formula & case & theory & remark & result \\
\hline
TiN(111) surface with a full O monolayer at bulk-continuation N sites, one in three O present as O-H & MoO2Cl2 adsorbed on a full inhibitor layer of trimethoxy(propyl)silane (bound by Si(nPr)(OMe)3 + H* → SiC5H13O2* + CH4O; 1.8 per nm²), supercell area 1.62 nm², p_gas = 10 Pa & transition-state theory on rev-vdW-DF2//r2SCAN+rVV10 & not checked against measurements; the adsorbed precursor is ionized, so this holds only at about one per cell; with estimated vibrations & log10 of the equilibrium fractional coverage by the intact molecule, ignoring reactions (400 °C) -8.4 \\
amorphous In-Ga oxide (In:Ga = 3:1) & O atom (bonded to 4 In; 2.67 Å from the defect) at interstitial H (charge +1; as a hydroxyl; nearest metals In at 2.5 Å, In at 2.6 Å, In at 2.8 Å, In at 2.9 Å and In at 2.9 Å) & LAK on r2SCAN geometries & such values missed their lab check; a learned potential made the glass & quadrupole coupling C_Q of ¹⁷O 3.29 MHz \\
C2H2 adsorbed at the Ru/Si-terminated (110) face of CsCl-type RuSi & - & r2SCAN+rVV10//rev-vdW-DF2 & the same calculation in rev-vdW-DF2 missed its lab check & adsorption energy (negative if bound) -2.08 eV; formation energy (against CH4(g) and H2(g)) 2.83 eV \\
surface vacancy on fcc Cu(331) & extended 180-site supercell, bulk-truncated surface & DFT (PBEsol) & the same calculation in r2SCAN missed its lab check on pure metals' adatoms & migration barrier (along [-110]) 0.65 eV; migration barrier (across [-110]) 1.32 eV \\